Simulation summary

- PbSiC2 [P3m1]: r2SCAN G_Hill 97.73 GPa, Young's modulus (Voigt–Reuss–Hill average) 239.5 GPa, single-crystal elastic constant C11 283.5 GPa, single-crystal elastic constant C12 79.38 GPa, single-crystal elastic constant C13 56.85 GPa
- GdRhIn5 [P4/mmm]: PBEsol magnetization M 1.0 μ_B/atom